Calculated properties

TiO2 (amorphous), reaction Ti-O + H2S → Ti-SH + H-O of one molecule with one Ti-O bond, before the molecule approaches the Ti of one TiO6 unit, at a typical 1.96 Å bond whose leaving O is shared by 3 Ti at 99° and 102° to it | r2SCAN+rVV10 (remark: a learned potential made the glass) | Bader charge of the attacked Ti: 2.30 e | Bader charge of the leaving O: -1.17 e
hexagonal La2O3 [P-3m1], Zr on La's site next to interstitial O, charge +1, on the O site with 6 La at 2.73 Å, atom: O with 1 O at 1.47 Å, 1 Zr at 2.27 Å and 3 La at 2.50 to 3.11 Å, part of the defect | r2SCAN ΔSCF (remark: such values missed their lab check) | core-level O 1s binding-energy shift (relative to the mean over O's sites in the perfect crystal): 2.97 eV | initial-state part of the O 1s shift (relative to the mean over O's sites in the perfect crystal): 2.58 eV | final-state (screening) part of the O 1s shift (relative to the mean over O's sites in the perfect crystal): 0.39 eV
gaseous Be(OH), name: hydroxoberyllium | binary-encounter-Bethe (BEB) theory on Hartree-Fock orbitals with an ωB97M-V threshold (remark: this method missed its lab check) | peak total electron-impact ionization cross section: 3.82 Å²
bare Ge(100), with buckled dimers (p(2×2)), C atom (in C9H24HfN3; bonded to 3 H and N; one of 3 alike) of the adsorbed product of the step Hf(NEtMe)4 → Hf(NEtMe)3* + NEtMe*, coverage 0.78 per nm² | PBEsol ΔSCF on r2SCAN+rVV10 geometries (remark: not checked against measurements; the product may have lower forms) | core-level C 1s binding-energy shift (relative to C bonded to 3 H and N in gaseous Hf(NEtMe)4, a mean over 4 such atoms): -0.34 eV